Calculated properties

Task: estimate the r2SCAN+rVV10 result for the band of the rock of CH3 bonded to C (mixed with the rock of CH3 bonded to N; the higher in wavenumber of 2 such; one mode per cell) at the reacting site before the step O-H* + (O)2Hf(NEtMe)2* → (O)3Hf(NEtMe)* + HNEtMe (earlier: Hf(NEtMe)4 binds at O-H and loses NEtMe as HNEtMe, then the grafted group loses NEtMe as HNEtMe to another O-H) on amorphous SiO₂ with 4.1 OH/nm² (1.5 nm² cell) (remark: not checked against measurements; one small patch, and a learned potential made the glass).
Answer: infrared intensity (per cell, field normal to the surface) 0.1 km/mol

Task: estimate the r2SCAN+rVV10 result for the band of the Si-H stretch of SiH3 bonded to Si (the lower in wavenumber of 2 such; one mode per cell) at the reacting site after the step Si2H6(g) → Si2H5* + H* (at the two atoms of one dimer (bare Si and bare Si)) on clean Si₀.₅Ge₀.₅(001)-2×1 slab (2.5 nm² cell) (remark: not checked against measurements; the product may have lower forms).
Answer: infrared intensity (per cell, field normal to the surface) 13 km/mol

Q: What does rev-vdW-DF2 give for the band of the N-C stretch of CH2 bonded to C and N (mixed with the C-C stretch of CH3 bonded to C; the lower in wavenumber of 2 such; one mode per cell) at the reacting site after the step Si-H* + Hf(NEt2)4 → Si-Hf(NEt2)3* + HNEt2 on Si(100)-(2×1), with one H on each dimer atom (1.2 nm² cell) (remark: not checked against measurements; the product may have lower forms)?
A: The infrared intensity (per cell, field normal to the surface) is 0.1 km/mol.

Q: What does r2SCAN+rVV10 give for the band of the symmetric N-H stretch of weakly hydrogen-bonded NH2 bonded to Si (3 modes per cell) at the reacting site before the step N-H* + Ru(EtCp)(dmpd) → N-Ru(EtCp)* + Hdmpd (dmpd = 2,4-dimethylpentadienyl) on (0001)-oriented β-Si₃N₄ with 6.0 NH₂ and 6.0 NH surface species per nm² (1.5 nm² cell) (remark: not checked against measurements)?
A: The infrared intensity (per cell, field normal to the surface) is 0.0 km/mol.